We ran r²SCAN+U on Nb1 O4 V1 (space group I4₁md, tetragonal) and found that its electron occupation of the 4d subshell per niobium atom is 2.5, its occupied Nb 4d band center relative to the valence band maximum is -5.50 eV, its electron occupation of the 3d subshell per vanadium atom is 3.1, its occupied V 3d band center relative to the valence band maximum is -2.29 eV, its electron occupation of the 2p subshell per oxygen atom is 4.9 and its occupied O 2p band center relative to the valence band maximum is -4.18 eV.
When Mg(ClO₃)₂·6H₂O (space group P2₁/c, monoclinic) is calculated with r²SCAN+rVV10, the electron occupation of the 1s subshell per hydrogen atom is 0.4, the occupied H 1s band center relative to the valence band maximum is -6.75 eV, the electron occupation of the 3p subshell per chlorine atom is 2.4, the occupied Cl 3p band center relative to the valence band maximum is -6.63 eV, the electron occupation of the 2p subshell per oxygen atom is 4.9 and the occupied O 2p band center relative to the valence band maximum is -3.09 eV.
We ran r²SCAN+rVV10 on Se2 Si1 (space group P2₁/c, monoclinic) and found that its electron occupation of the 3p subshell per silicon atom is 2.3, its electron occupation of the 4p subshell per selenium atom is 4.4 and its occupied Se 4p band center relative to the valence band maximum is -2.32 eV.
We ran r²SCAN on Au2 Mn1 Pt1 (space group I4/mmm, tetragonal) and found that its electron occupation of the 3d subshell per manganese atom is 5.5, its centroid of the occupied Mn 3d PDOS (EF = 0) is -3.21 eV, its electron occupation of the 5d subshell per platinum atom is 9.1, its centroid of the occupied Pt 5d PDOS (EF = 0) is -3.11 eV, its electron occupation of the 5d subshell per gold atom is 9.7 and its centroid of the occupied Au 5d PDOS (EF = 0) is -4.68 eV.
We ran r²SCAN+rVV10 on Sb1 Te4 Ti1 (space group C2/m, monoclinic) and found that its electron occupation of the 3d subshell per titanium atom is 2.7, its centroid of the occupied Ti 3d PDOS (EF = 0) is -1.98 eV, its electron occupation of the 5s subshell per antimony atom is 1.8, its centroid of the occupied Sb 5s PDOS (EF = 0) is -9.16 eV, its electron occupation of the 5p subshell per antimony atom is 2.8 and its electron occupation of the 5s subshell per tellurium atom is 1.9.
When Cu1 Mn1 O8 Pu2 (space group Cmmm, orthorhombic) is calculated with r²SCAN+U, the electron occupation of the 5f subshell per plutonium atom is 4.7, the occupied Pu 5f band center relative to the valence band maximum is -1.98 eV, the electron occupation of the 2p subshell per oxygen atom is 4.7 and the occupied O 2p band center relative to the valence band maximum is -3.12 eV.
We ran r²SCAN on Bi2 Cd1 O6 Rh1 (space group R3, rhombohedral) and found that its electron occupation of the 6s subshell per bismuth atom is 1.8, its centroid of the occupied Bi 6s PDOS (EF = 0) is -9.26 eV, its electron occupation of the 6p subshell per bismuth atom is 1.3, its centroid of the occupied Bi 6p PDOS (EF = 0) is -4.50 eV, its electron occupation of the 4d subshell per cadmium atom is 9.9 and its centroid of the occupied Cd 4d PDOS (EF = 0) is -7.81 eV.
When Co2 Ga1 Zn1 (space group I4/mmm, tetragonal) is calculated with r²SCAN, the electron occupation of the 4p subshell per gallium atom is 2.9 and the centroid of the occupied Ga 4p PDOS (EF = 0) is -3.94 eV.
When Na4CeNp3S8 (space group R-3m) is calculated with r²SCAN, the electron occupation of the 5d subshell per cerium atom is 1.8, the electron occupation of the 4f subshell per cerium atom is 1.2, the occupied Ce 4f band center relative to the valence band maximum is -0.28 eV, the electron occupation of the 6d subshell per neptunium atom is 1.9, the electron occupation of the 5f subshell per neptunium atom is 4.2 and the occupied Np 5f band center relative to the valence band maximum is -0.86 eV.
We ran r²SCAN on Au1 Nb5 Pt4 (space group P4/mmm, tetragonal) and found that its electron occupation of the 4d subshell per niobium atom is 4.2, its centroid of the occupied Nb 4d PDOS (EF = 0) is -2.53 eV, its electron occupation of the 5d subshell per platinum atom is 8.8, its centroid of the occupied Pt 5d PDOS (EF = 0) is -4.21 eV, its electron occupation of the 5d subshell per gold atom is 9.5 and its centroid of the occupied Au 5d PDOS (EF = 0) is -5.40 eV.
When Ir2 Ni8 W1 (space group P1̄, triclinic) is calculated with r²SCAN, the electron occupation of the 5d subshell per tungsten atom is 5.0, the centroid of the occupied W 5d PDOS (EF = 0) is -3.69 eV, the electron occupation of the 3d subshell per nickel atom is 8.8, the centroid of the occupied Ni 3d PDOS (EF = 0) is -2.15 eV, the electron occupation of the 5d subshell per iridium atom is 8.0 and the centroid of the occupied Ir 5d PDOS (EF = 0) is -3.89 eV.
When V8Ga2Al (space group C2/m) is calculated with r²SCAN, the electron occupation of the 3p subshell per aluminum atom is 2.5 and the centroid of the occupied Al 3p PDOS (EF = 0) is -2.83 eV.